{"formula": "(CH3)3CNH2* dissociation to CH3C(CH2)(CH3)NH2* and H* on the Rh(111) surface with 1.9 preadsorbed EtCp ligands per nm²", "case": "A = 1.57 nm²", "xc": "rev-vdW-DF2", "C-H separation at the saddle point for the dissociating bond [Å]": 1.54, "abs(ν_imag) at the TS, rigid slab [cm^-1]": 949, "net Bader charge of the adsorbate at the transition state [e]": 0.06, "zero-point vibrational energy correction to the forward reaction barrier [eV]": -0.14}